DFT results

Crystal  Space group  Theory  Wavelength of the reflectance dip [nm]  Reflectivity at the dip [%]
Pr₄CuBr₅  C2/m  r2SCAN+rVV10  670  15
CaRh₆Sn₆  Immm  r²SCAN  420  43
ZrRhAu  P6₃/mmc  r²SCAN  740  44
Ca₂Zn₄In₃Ga  P4̄m2  r²SCAN  460  55
TbOsB₄  Pbam  r²SCAN  710  37
YPd2Al4  Pnma  r²SCAN  480  44
MnIO₂  R3̄m  r2SCAN+U  410  18
VCr₂C  Cmcm  r²SCAN  400  53
MnPdCuGa  F4̄3m  r²SCAN  460  30
Sr2In7Ge  P-4m2  r²SCAN  580  55
Mg₂Sn₂Bi  P2₁/m  r2SCAN+rVV10  420  52
Y₂Zn₃Sn  Pmm2  r²SCAN  460  42
Sr2MgPt2  Immm  r²SCAN  500  35
Ti₃WC₄  I4/mmm  r²SCAN  630  36
GaZr₂Te₄  P2/m  r2SCAN+rVV10  500  27
BaCaAu₂In  I4̄m2  r²SCAN  510  49
Mg₆Ga₂N  Fm3̄m  r²SCAN  620  48
Mg₅PdIn₆  Immm  r²SCAN  690  71
Sc₃Au₂Al₄  C2/m  r²SCAN  440  41
MgRh2Zn6  C2/m  r²SCAN  410  47
SrCoSi2  Cmcm  r²SCAN  490  33
SrAg₃Co₄O₁₂  Im3̄  r2SCAN+U  500  33
CuMg₂Se₃  P6₃/mcm  r²SCAN  530  9
Ba₂Pd₄InAs₃  P4̄m2  r²SCAN  470  24